## the transition state in the aqueous cleavage of the Si-H bond of Si-H on the dimer of a nine-atom cage cut from Si(100) and capped with H (a cluster model of silicon) by HF, 3 further explicit waters, etchant at 1 mol/L, direct path with no adduct; at this point: Si-F forms, Si-H breaks and 3 H transfers
ωB97M-V/SMD//B3LYP-D4 results
Wiberg bond order between the central Si and the leaving H: 0.37
IAO charge on the central Si atom: 0.56 e
intrinsic atomic orbital (IAO) charge of the departing hydrogen: -0.29 e
Wiberg bond index of the forming Si–F bond: 0.51

## aqueous cleavage of the Si-O bond of Si(OSiH3)2(SiH3)-OSiH3 (a cluster model of silicon's native oxide) by acid hydrolysis with H3O⁺, with 3 extra explicit water molecules and 1 M etchant, via an associative route
PBE0-D3(BJ)/SMD//B3LYP-D4 results
remark: this method missed its lab check; probably too high, as the hydronium must stay beside the bond
free energy of activation ΔG_act (25 °C, max. rise from reactants or any prior minimum): 98.4 kJ/mol
log10 k (Eyring, per bond, k in s⁻¹, 25 °C, 1 M etchant): -4.4

## gas-phase reaction BMe2(NC4H8) → BMe2 + NC4H8, NC4H8: pyrrolidino
a collision-limit estimate on CCSD(T)//PBE0-D3(BJ) results
remark: not checked against measurements
upper-limit estimate of log10(k∞ / s⁻¹) at T = 200 °C: -37.2
upper-limit estimate of log10(k∞ / s⁻¹) at T = 300 °C: -27.1
upper-limit estimate of log10(k∞ / s⁻¹) at T = 400 °C: -20.0

## ceria (CeO2) in Fm-3m, Mo substituting for Ce, each chemical potential set to the energy per atom of the pure element
r2SCAN with HSE06 band edges results
remark: not checked against measurements
defect formation energy at mid-gap: 4.21 eV
favoured charge state with the Fermi energy at the middle of the band gap: 2 e

## amorphous Al2SiO5, reaction Si-O + H2O → Si-OH + H-O of one molecule with one Si-O bond, at one 1.61 Å bond picked for a low transition state, with the attacked Si bonded to 4 O, and the leaving O to 1 Si and 1 Al at an angle of 122° to the bond
r2SCAN on r2SCAN+rVV10 geometries results
remark: barely checked against measurements; a learned potential made the glass; other bonds change too; probably about 0.2 eV too low, to judge by coupled cluster on molecules; the search is unsure in glasses with a metal; includes the molecule's move from another atom, where it may react more easily; the attacked bond doesn't fully break
E_act with respect to the molecule's most favorable state next to the bond: 0.31 eV

## iron acetylacetonate, Fe(acac)3, on clean Cu(111), molecular adsorption, coverage 0.67 nm⁻²
vdW-DF2 results
remark: partly dissociated, with a bond stretched by over 18%
shortest bond from adsorbate O to surface Cu: 2.08 Å

## amorphous oxide with a metal composition of In:Ga:Zn = 2:1:1, O atom (bonded to 3 In and 1 Zn; to 2 In and 1 Zn without the defect; 3.15 Å from the defect) at interstitial H (charge -1; as H on metal; nearest metals In at 1.7 Å, In at 2.1 Å, Zn at 2.5 Å, In at 3.2 Å and In at 3.4 Å)
r2SCAN results
remark: such values missed their lab check; a learned potential made the glass; usually not the lowest form at this charge; includes a lasting rearrangement of the glass
¹⁷O C_Q: 3.52 MHz
asymmetry parameter η of the electric field gradient tensor: 0.43

## amorphous InGaZnO4, O atom (bonded to 2 Ga and 1 Zn at 1.93 to 1.97 Å), defect-free, quenched sample 4
r2SCAN results
remark: such values missed their lab check; a learned potential made the glass
¹⁷O C_Q: 5.38 MHz
asymmetry parameter η of the electric field gradient tensor: 0.50